Simulation summary

We ran DFT-PBEsol on a CuInP2S6-type monolayer of AgAlP2S6 (relaxed from polar initial geometry, dipole pointing upward) (remark: the same calculation in r2SCAN+rVV10 missed its lab check; it has no polar well) and found that its out-of-plane displacement of the mobile cation from the layer midplane, positive upward is 0.000 Å.